- gas-phase reaction TiCp2F2 → TiCp2F + F: PBE0-D3(BJ) initial-state Ti-F bond length for the ligand that is lost 1.818 Å, Σ(Wiberg-Mayer bond orders) to the leaving ligand 0.75, relaxed force constant of the breaking bond 302 N/m, Bader fragment charge of the leaving ligand before dissociation -0.69 e, vertical bond dissociation energy, electronic energy only 501 kJ mol⁻¹
- fluorine substituting for oxygen in amorphous indium gallium zinc oxide (In:Ga:Zn = 2:1:1), avg. over sites: r2SCAN (remark: a learned potential made the glass; not checked against measurements; some sites trap no further electrons; some of its traps are shallow in r2SCAN, and may ionise in a larger cell) (-1/+1) defect level below the bottom of the conduction band -1.00 eV
- dissociation of adsorbed AlH(acac) into adsorbed AlH and adsorbed acetylacetonate on the (111) surface of Rh, acac: acetylacetonate: RPBE//rev-vdW-DF2 transition-state energy relative to the adsorbed reactant 2.65 eV
- zinc-blende Si0.5Ge0.5 (F-43m, no. 216), complex formed by an interstitial F atom and a Ge vacancy defect, an ordered alloy, charge -2, spin 1/2, about Cs symmetry, nucleus: Si with 4 Ge at 2.41 to 2.45 Å, 2.45 Å from the atom with the most spin, mean of 2 alike: PBEsol on HSE06 geometries (remark: the isotropic part lacks core polarization) ²⁹Si isotropic hyperfine coupling constant -28.2 MHz, silicon-29 dipolar hyperfine coupling constant (A∥ − A_iso)/2 -5.09 MHz
- a-InGaZnO (In:Ga:Zn = 2:1:2), O atom (neighbours Ga at 1.92 Å (which has 4 O), In at 2.11 Å (5 O), In at 2.21 Å (4 O); 3.25 Å from the defect) at an O vacancy (charge +1; the missing O was bonded to 3 In and 1 Zn; nearest metals In at 2.0 Å, Zn at 2.1 Å, In at 2.2 Å, In at 2.6 Å and Zn at 3.6 Å): LAK on r2SCAN geometries (remark: a learned potential made the glass; this form is never the stable one in HSE06) s-like net spin within the atom's PAW radius 0.004 electrons, p spin population ρ_p inside the atom's PAW sphere 0.039 electrons
- amorphous Ga-Zn mixed oxide with a molar Ga-to-Zn ratio of 1:1, Ga atom (bonded to 5 O; 1.90 Å from the defect) at an O vacancy (charge +2; the missing O was bonded to 2 Ga and 1 Zn; nearest metals Ga at 1.9 Å, Ga at 2.0 Å, Zn at 2.2 Å, Zn at 3.1 Å and Ga at 3.2 Å): LAK on r2SCAN geometries (remark: such values missed their lab check; a learned potential made the glass) ⁷¹Ga quadrupole coupling C_Q (eQV_zz/h) 5.4 MHz
- sinoite (N2OSi2), interstitial As atom: DD-RSH-CAM (remark: a lower state may be missing; the host's gap may be too wide; this method missed its lab check) (-1/0) defect level above the top of the valence band 5.11 eV, (-1/0) defect level below the bottom of the conduction band 2.99 eV, (-3/-1) defect level above the top of the valence band 5.82 eV, (-3/-1) defect level below the bottom of the conduction band 2.29 eV
- gas-phase dissociation HfMeF2 → HfF2 + CH3: ωB97M-V//ωB97X-D3(BJ) (remark: not checked against measurements; the spin-orbit correction may lower a closed shell slightly too much) bond dissociation energy (BDE) at 0 K 2.95 eV
- gas-phase dissociative electron attachment e⁻ + HtBu-amd → (CH3)2CNC(CH3)NHC(CH3)3 + CH3⁻, parent molecule: N,N'-di-tert-butylacetamidine: ωB97M-V//ωB97X-D3(BJ) (remark: not checked against measurements) thermochemical threshold E_th(0 K) 3.10 eV
- gas-phase reaction CH3N(CH3)CH2CHCH2 → HN(CH3)2 + CH2CCH2: rev-vdW-DF2//PBE0-D3(BJ) (remark: not checked against measurements) molar reaction enthalpy at 298 K 109.0 kJ mol⁻¹
- a-InGaZnO (In:Ga:Zn = 5:1:3), Zn atom (bonded to 4 O; 3.11 Å from the defect) at interstitial H (charge -1; as H on metal; nearest metals Zn at 1.7 Å, In at 2.0 Å, In at 3.0 Å, Zn at 3.1 Å and In at 3.5 Å): LAK on r2SCAN geometries (remark: such values missed their lab check; a learned potential made the glass; usually not the lowest form at this charge; the sign means little, as η is near 1) ⁶⁷Zn quadrupole coupling constant (C_Q) -17.2 MHz
- Zn-decorated Σ3 (111)[1-10] STGB of BCC Mo, occupying Mo lattice sites, 1.45 solutes per nm²: r2SCAN + Landauer transport (remark: this method missed its lab check on pure metals' clean boundaries; may not be converged) change in specific resistance relative to the clean grain boundary 0.044 fΩ m², Sharvin-corrected specific resistance 0.831 fΩ m², ⟨R⟩, average electron reflection probability 50.2 %, specific Landauer conductance (per unit area) 0.6036 ×10¹⁵ S/m²
- amorphous phase of InGaZnO4 (270 K/ps quench), O atom (bonded to 1 In, 1 Ga and 1 Zn at 1.80 to 2.25 Å), pristine, quenched model 4: HSE06 on r2SCAN geometries (remark: such values missed their lab check; a learned potential made the glass; the sign means little, as η is near 1) electric quadrupole coupling constant C_Q of the O-17 nucleus 4.40 MHz
- gaseous CH3CH2CHNH2: ωB97M-V//ωB97X-D3(BJ) (remark: not checked against measurements) AIE 5.50 eV
- an isolated pair of neutral Be and Cs atoms, lowest electronic state found, classical scattering by the repulsive part of the potential, Be striking Cs at rest, by laboratory energy: scalar-relativistic r2SCAN (remark: not checked against measurements) −(1/N)(dE/dx)_n at E = 107 eV 37.1 eV Å², −(1/N)(dE/dx)_n at E = 320 eV 56.9 eV Å², −(1/N)(dE/dx)_n at E = 1068 eV 82.0 eV Å², −(1/N)(dE/dx)_n at E = 3203 eV 99.5 eV Å²
- amorphous In-Ga-Zn oxide (In:Ga:Zn = 1:3:6), In atom (with a share of the trapped electrons; neighbours O at 2.18, 2.22, 2.28 and 2.28 Å; nearest metal Zn at 2.94 Å; 2.71 Å from the defect) at interstitial H (charge -1; as a hydroxyl; nearest metals Zn at 2.4 Å, Zn at 2.4 Å, Zn at 2.6 Å, Zn at 2.7 Å and In at 2.7 Å): LAK on r2SCAN geometries (remark: such values missed their lab check, which had only other elements; a learned potential made the glass; it may ionize in a larger cell; metals trap two of the electrons, and in HSE06 such forms are almost never as stable as charge +1) C_Q (e²qQ/h) of ¹¹⁵In -220 MHz, asymmetry parameter of the nuclear quadrupole interaction 0.14
- gaseous TaF5(AsH3)⁻, doublet, anion of: (arsine)pentafluorotantalum: ωB97X-D3(BJ) E_ZPE 0.919 eV
- OH-terminated α-cristobalite SiO2(101) bearing 4.9 single Si–OH groups per square nanometer, C atom (in CH3AlCl; bonded to 3 H and Al) of the adsorbed product of the step O-H* + AlMe2Cl → O-AlMeCl* + CH4, adsorbed at a surface density of 0.61 × 10¹⁴ per cm²: r2SCAN+rVV10 (remark: the product may have lower forms) minimum C–H bond length 1.09 Å, longest C–H bond 1.10 Å, d_C-Al 1.94 Å, vertical position with respect to the top non-H surface atom prior to adsorption 2.0 Å
- H/Si(001)-(2×1), band of the scissor of SiH2 bonded to two Si (one mode per cell) at the reacting site before the step H* + H* → H2(g) (with one atom from each of two neighbouring top atoms that aren't dimerised (SiH-H and GeH-H); each site atom also has an outer H), in-plane cell area of 2.4 nm²: r2SCAN+rVV10 vibrational frequency in the harmonic approximation 911 1/cm, harmonic frequency with H replaced by D 657 1/cm
- the gas-phase abstraction TiBr4 + SiH3 → TiBr3 + SiH3Br: PBE0-D3(BJ)//ωB97X-D3(BJ) (remark: the same calculation in ωB97M-V missed its lab check on transition metals' reaction enthalpies) ΔH of reaction at 298 K -80.3 kJ mol⁻¹
- F interstitial in amorphous In-Zn-O (In:Zn = 5:1), charge -1, as a fluoride ion, with F bonded to In at 2.16 Å, In at 2.40 Å, In at 2.47 Å, In at 2.50 Å: r2SCAN (remark: a learned potential made the glass) ω_max of the defect (harmonic, host fixed) 381 1/cm, Bader charge of that F -0.81 e
- clean (0001) face of Al2O3 in the alpha phase, surface Al atom (bonded to 5 O; 1.5 Å below the adsorbate-free surface's top heavy atom) beside reacted SiMe3(OH) (split into C2H7OSi (on Al and O) and CH3 (on Al)), adsorbed at a surface density of 0.73 × 10¹⁴ per cm²: r2SCAN on r2SCAN+rVV10 geometries (remark: other products may be lower) Bader charge on Al in the ground state 2.50 e, Bader atomic charge q(Al) in the core-hole final state, hole charge counted 2.95 e
- Cl3V (R-3, no. 148): optB88-vdW//rev-vdW-DF2 (remark: not checked against measurements; has imaginary modes; open d shells are described poorly without a U) E_form -1.51 eV atom⁻¹ [lab value: formation enthalpy = -580.7 kJ/mol (298 K)]
- In in place of one Ru atom 4.6 Å below the Ru(10-10) surface: rev-vdW-DF2 height of In relative to the top atomic plane of the clean surface -4.57 Å, off-site displacement of In 0.02 Å, d_min(In–Ru) 2.72 Å, In Bader charge 0.51 e, largest atomic displacement in the host lattice 0.09 Å